DFT results

Within DD-PBE0 on HSE06 geometries, the Sr–Ta complex (Sr_Hf–Ta_Hf) in m-hafnia (charge -2, spin 1/2, about C1 symmetry, nucleus: Sr with 7 O at 2.28 to 2.47 Å, part of the defect, 3.32 Å from the atom with the most spin) (remark: the isotropic part lacks core polarization) is found to have an isotropic HFC of ⁸⁷Sr of -0.05 MHz and a ⁸⁷Sr anisotropic hyperfine coupling b (A∥ = a + 2b) of -0.10 MHz.

Au on Ti's site in tetragonal SrTiO3 (I4/mcm) (charge 0, spin 1/2, about C1 symmetry, nucleus: Sr with 12 O at 2.62 to 2.97 Å, 3.38 Å from the atom with the most spin) was studied in r2SCAN on HSE06 geometries (remark: this charge is never the stable one; some of the distortion may be the host's own; the isotropic part lacks core polarization), where its isotropic HFC of ⁸⁷Sr equals 1.22 MHz and its ⁸⁷Sr anisotropic hyperfine coupling b (A∥ = a + 2b) equals -0.02 MHz.

Within r2SCAN on HSE06 geometries, the Sr–Sr complex (Sr_Hf–Sr_Hf) in ordered Hf0.5Zr0.5O2 (Pc) (polar orthorhombic phase, Hf and Zr in alternate (001) planes, charge -1, spin 1/2, about C1 symmetry, nucleus: Sr with 8 O at 2.34 to 3.08 Å, part of the defect, 3.51 Å from the atom with the most spin) (remark: this charge is never the stable one; the isotropic part lacks core polarization) is found to have an isotropic HFC of ⁸⁷Sr of -0.16 MHz and a ⁸⁷Sr anisotropic hyperfine coupling b (A∥ = a + 2b) of -0.08 MHz.

The C–Sr complex (C_O–Sr_Zr) in baddeleyite (zirconium dioxide) (charge +1, spin 1/2, on the O site with 3 Zr at a mean 2.09 Å, about C1 symmetry, nucleus: Sr with 6 O at 2.31 to 2.44 Å and 1 C at 2.54 Å, part of the defect, 2.54 Å from the atom with the most spin) was studied in r2SCAN on HSE06 geometries (remark: this charge is never the stable one; the isotropic part lacks core polarization), where its isotropic HFC of ⁸⁷Sr equals 0.91 MHz and its ⁸⁷Sr anisotropic hyperfine coupling b (A∥ = a + 2b) equals -0.90 MHz.